Simulation summary

orthorhombic Al3 Pd1 (Pnma, #62), (100)-oriented surface, 6.7 Å thick film
functional: LDA
work function Φ: 4.09 eV

monoclinic Cu1 Ir2 La2 (C2/m, #12), neutral v_{Cu}, 30-atom host supercell, chemical potentials taken from the elemental phases
functional: PBEsol
remark: doubtful: it relaxed to a cell whose proportions differ from the given one's by over 8%
E_form: 1.14 eV

monoclinic Pb2 Se3 Tl2 (C2/m, #12), (110)-oriented surface, 8.2 Å thick film
functional: HISS
calculated energy band gap: 1.99 eV

monoclinic Cd3 S3 Te1 Zn1 (Cm, #8), (010)-oriented surface, 6.2 Å thick film
functional: HSE06
calculated smallest direct gap: 2.842 eV

cubic Rh1 Sn1 Zr6 (Pm-3, #200), neutral v_{Rh}, 32 atoms/cell
functional: HISS
density of states within about 0.4 eV of the Fermi energy: 0.818 states/eV per atom

In5GaP4As2 (P3m1), neutral H interstitial, 36-atom cell, from the pure elements
functional: PBEsol
E_form: 1.03 eV

monoclinic Cd5 S3 Te2 (Cm, #8), neutral S_{Cd} (site 4 of 5), 30 atoms/cell
functional: HSE06
mean radial shift ⟨Δr⟩ of the defect's first neighbours (negative if inward): 0.000 Å
largest displacement magnitude among host-lattice atoms: 0.245 Å

Co1 Mn2 O6, 2D slab
functional: r2SCAN
maximum local spin moment: 2.691 Bohr magnetons

Au6 Cu5 In1, thin (001)-oriented layer, thickness ≈ 13 Å, indexed as {110} in the underlying cubic cell
functional: WC
calculated energy band gap: 0.00 eV

rhombohedral Al3 Ca2 Pd1 (R-3m, #166), neutral v_{Ca}, 24-atom host supercell, chemical potentials taken from the elemental phases
functional: r2SCAN
E_form: 2.03 eV

monoclinic Bi1 Se6 Sn5 (C2/m, #12), (010)-oriented surface, 18.6 Å thick film
functional: PBEsol
surface formation energy: 0.36 J/m²

Hf3NbAl8 (R3m), neutral Al vacancy (site 2 of 4), 48-atom cell, from the pure elements
functional: r2SCAN
E_form: 1.11 eV

cubic Al1 Li2 Pt1 (F-43m, #216), (110)-oriented surface, 12.7 Å thick film
functional: HSE12s
calculated energy band gap: 0.00 eV

monoclinic Ba3 Hf2 Se8 Sr1 (Pm, #6)
functional: PBEsol
direction-averaged hole mass m_h (harmonic mean): 1.110 mₑ

orthorhombic Ni1 Ru2 (Cmcm, #63)
functional: PBEsol
density of states within about 0.4 eV of the Fermi energy: 1.083 states/eV per atom

Pt2CuAl (Pmmm), Li substituting for Cu, 1 in 8
functional: PET-MAD-S 1.6 (machine-learned potential)
substitutional energy: -0.85 eV